Computed values

| formula | system | method | remark | result |
|---|---|---|---|---|
| β-Si3N4(0001) with NH2 and NH coverages of 6.0 and 6.0 nm⁻² | etch step (*N)2(*NH)SiBr + H2O(g) → (*N)2SiBr(OH)···*NH2 (H2O adding across the Si-N back bond (to *NH)), A_cell = 1.50 nm² | r²SCAN+rVV10 | charges from the smooth valence density | total Bader charge of the gas-derived atoms at the transition state -0.15 e |
| amorphous SiO2 terminated with free OH groups at 1.4 per nm² | etch step (*O)2SiF2 + HF(g) → (*O)SiF3 + *OH (HF breaking the Si-O back bond; once the site has reacted with 1 HF), reacting Si: initial d(Si-F) = 1.58, 1.58 Å, d(Si-O) = 1.59, 1.60 Å, 1.60 Å bond broken, 1.45 nm² supercell | r²SCAN+rVV10 | one patch of a glass that a learned potential made; one site of one small amorphous model; the surface is metastable, as it has a lower form; charges from the smooth valence density | total Bader charge of the gas-derived atoms at the transition state -0.09 e; Σq_Bader (gas-derived atoms, products adsorbed) -0.17 e |
| amorphous InGaZnO4 (bare surface) | etch step *GaBr2 + HBr(g) → *GaBr2-Br + H (on 1 Br) (HBr splitting its H-Br bond; once the site has reacted with 2 HBr), at a site with one Ga that starts bonded to O at 1.86, O at 1.96, O at 2.01, O at 2.03 and Br at 2.36 Å, 1.16 nm² cell | r²SCAN+rVV10 | one patch of a glass that a learned potential made; the reference surface relaxed to a lower form; the site starts with other ligands than the equation's; charges from the smooth valence density | Σq_Bader (gas-derived atoms, products adsorbed) -0.32 e |
| pristine GaN(10-10) | etch step Br2(g) → Br (on 1 Ga) + Br (on 1 N) (Br2 breaking its Br-Br bond), A_cell = 0.99 nm² | r²SCAN+rVV10 | charges from the smooth valence density | total Bader charge of the gas-derived atoms at the transition state -0.29 e; Σq_Bader (gas-derived atoms, products adsorbed) -0.48 e |